Computed values

BN in F-43m, Cu_{i} defect, in the q = -1 charge state by PBEsol (remark: from a small supercell, whose images affect the defect strongly) -> distance from Cu to B (the nearest B) 1.72 Å, stretching force constant between Cu and B (the nearest B) 23.6 eV/Å², distance from Cu to N (the nearest N) 1.76 Å, stretching force constant between Cu and N (the nearest N) 24.6 eV/Å², distance from Cu to N (the 2nd to 3rd nearest N) 1.81 Å, stretching force constant between Cu and N (the 2nd to 3rd nearest N) 17.3 eV/Å²